compound; symmetry; method; formation energy per atom [eV atom⁻¹]
Al2HgCd3Pd2; Pm; DFT (PBEsol); -0.3